DFT results

With r²SCAN, we obtain for V migration by the vacancy mechanism in Ta2N [P-31m] (on Ta's site, paired with a vacancy of Ta) a Bader charge on V in the most stable configuration of 0.91 e, a μ(V) in the lowest-energy state of 0 μ_B, a defect relaxation volume in the ground state of -7.8 Å3 and a closest V-N contact in the lowest-energy structure of 2.07 Å.